Simulation summary

Crystal & Space group & Case & Functional & Remark & Result \\
\hline
HfZrO₄ & Pc & Co substitutional on Hf (Co_Hf), spin state with total moment 3 μB for defect charge -2 and 2 μB for defect charge -3 & HSE06 + one-dimensional multiphonon theory & other routes probably dominate; such values missed their lab check badly, and real capture can be far faster & direct multiphonon capture cross-section at 300 K (electron capture at charge -2) 8.7e-24 cm²; direct multiphonon capture cross-section at 450 K (electron capture at charge -2) 2.9e-22 cm²; direct multiphonon capture coefficient at 300 K (electron capture at charge -2) 7.6e-17 cm³/s; activation energy of the capture cross-section near 300 K (electron capture at charge -2) 0.26 eV \\
diamond cubic Si & - & Si interstitial (Siᵢ), charge +1, spin 1/2, about C3v symmetry, nucleus: Si with 4 Si at 2.35 to 2.36 Å, 5.68 Å from the atom with the most spin, mean of 3 alike & r2SCAN on HSE06 geometries & this charge is never the stable one & net spin on the atom (in its Voronoi cell) 0.003 electrons \\
Ta(NH)F₅_ad + H_ad → Ta(NH)F₄_ad + HF_ad on TaN(10-11) (ε phase, N-terminated) & - & - & harmonic transition-state theory on RPBE//rev-vdW-DF2 & freeing the products takes more than this barrier; the barrier may be far too high, as the path may not begin at the reactant's lowest pose; only an estimate, as no saddle converged; a reactant or product has no intact minimum & log10 of the forward rate constant in s⁻¹ (200 °C, per site at unit coverages) -2.8; log10 of the forward rate constant in s⁻¹ (300 °C, per site at unit coverages) -0.1; log10 of the forward rate constant in s⁻¹ (400 °C, per site at unit coverages) 1.8 \\
gaseous Mo(allyl)(CO) & - & name: (allyl)(carbonyl)molybdenum & r2SCAN-D4//ωB97X-D3(BJ) & not checked against measurements; a ground state's spin is unsure & vertical ionization energy 6.75 eV; adiabatic ionization energy 6.66 eV; vertical electron affinity 0.94 eV; adiabatic electron affinity 1.00 eV; anion vertical detachment energy 0.99 eV \\